Calculated properties

bare W(110), reaction [CHO2]* + HfCp(NMe2)3 → NMe2* + [CHO2]Hf(C5H5)(NMe2)2* (HfCp(NMe2)3 = (cyclopentadienyl)tris(dimethylamido)hafnium) at a full inhibitor layer of HCOOH (bound by HCOOH → CHO2* + ½ H2; 7.4 per nm²), less one molecule per cell,, 1.48 nm² cell / r2SCAN+rVV10 (remark: an unconfirmed saddle) / Bader charge of the reacting W atom at the transition state 0.16 e / Bader charge of the reacting O atom at the transition state -1.30 e / Bader charge of the reacting Hf atom at the transition state 2.42 e / Bader charge of the reacting N atom at the transition state -1.13 e